{"compound": "ordered Sc0.2In0.4Al0.4N", "space_group": "Cm", "method": "HSE06", "mean nearest-neighbour (NN) distance of aluminum for a coordination number of 4 [Å]": 1.923}
{"compound": "GeAsF5", "space_group": "P1", "method": "vdW-DF3-opt2", "E_f [eV per atom]": -2.17}
{"compound": "Y8CuAu5Zn2", "space_group": "I4/mmm", "method": "PBEsol", "E_f [eV per atom]": -0.67}
{"compound": "Al3GaN3P", "space_group": "Amm2", "system": "neutral N on the P site (N_P), 64-atom cell, from the pure elements", "method": "r²SCAN+D3(BJ)", "remark": "doubtful: it includes the strain energy of another functional's geometry", "formation enthalpy [eV]": -3.02}